Calculated properties

| crystal | symmetry | method | direction-averaged hole mass mh (harmonic mean) [m0] | maximum zone-centre phonon frequency ω_max of the modelled cell [1/cm] |
|---|---|---|---|---|
| Na3LiNb4O12 | No. 5 | r2SCAN | 3.344 | 804.8 |